Computed values

We ran r2SCAN+rVV10 on a surface N atom (bonded to 2 H and Si, and to Si of the adsorbate; donating an H bond to N; level with the adsorbate-free surface's top heavy atom) beside intact adsorbed SiH2 on β-Si3N4(0001) (6.0 NH2/nm², 6.0 NH/nm²) (surface concentration Γ = 0.67 nm⁻²) and found that its distance from N to its nearest bonded H neighbour is 1.02 Å, its maximum N–H bond length is 1.03 Å, its N-Si bond distance is 1.80 Å, its distance from surface N to the bonded Si atom of the adsorbate is 1.97 Å and its H-to-acceptor separation in the H bond donated to nitrogen is 1.97 Å.
We ran r2SCAN+rVV10 on a surface N atom (bonded to 2 H and Al, and to Al of the adsorbate; donating 2 H bonds to N; level with the adsorbate-free surface's top heavy atom) beside the adsorbed product of the step N-H* + AlMe3 → N-AlMe2* + CH4 on NH2/H-terminated AlN(10-10) (one NH2 on each top-layer Al, one H on each top-layer N) (surface concentration Γ = 1.08 nm⁻²) (remark: the product may have lower forms) and found that its distance from N to its nearest bonded H neighbour is 1.02 Å, its maximum N–H bond length is 1.03 Å, its N-Al bond distance is 1.88 Å, its distance from surface N to the bonded Al atom of the adsorbate is 1.95 Å and its d_min(H···N) as H-bond donor is 2.14 Å.
When an N atom (in Cl2H2NSi; bonded to 2 H and Si; accepting an H bond from O, donating an H bond to O) of the adsorbed product of the step O-SiCl3* + NH3 → O-SiCl2(NH2)* + HCl (earlier: SiCl4 binds at O-H and loses Cl as HCl) on (101) surface of α-cristobalite SiO2 with a single-silanol density of 4.9 nm⁻² (surface concentration Γ = 0.61 nm⁻²) is calculated with r2SCAN+rVV10 (remark: the product may have lower forms), the distance from N to its nearest bonded H neighbour is 1.01 Å, the maximum N–H bond length is 1.02 Å, the N-Si bond distance is 1.71 Å, the H···acceptor distance of the hydrogen bond accepted from O is 1.84 Å, the H-to-acceptor separation in the H bond donated to oxygen is 2.17 Å and the perpendicular height above the outermost heavy atom of the adsorbate-free substrate is 1.5 Å.